Q: What does r2SCAN give for Al_B in hexagonal BN (0 charge state, lattice parameters fixed at experimental values)?
A: The average partial charge from Bader analysis of 3 nitrogen atoms 1.7 Å away from the defect center is -2.25 e, the QTAIM charge of a single N atom 2.1 Å away from the defect centre is -2.30 e, the average partial charge from Bader analysis of 7 boron atoms 2.7 Å away from the defect center is 2.22 e, the average partial charge from Bader analysis of 2 boron atoms 2.8 Å away from the defect center is 2.21 e, the average partial charge from Bader analysis of 2 nitrogen atoms 3.0 Å away from the defect center is -2.22 e and the QTAIM charge of a single N atom 3.5 Å away from the defect centre is -2.22 e.